compound  space group  method  result
tetragonal AgSe  I4/m, tetragonal  WC  density of electronic states g(E) within roughly 0.2 eV on either side of the Fermi level 0.340 states/eV per atom
FeCoIn  P3m1  r²SCAN  density of electronic states g(E) within roughly 0.2 eV on either side of the Fermi level 0.771 states/eV per atom; electron spin polarization in an energy window around EF -55.12 %; maximum local spin moment 2.918 μB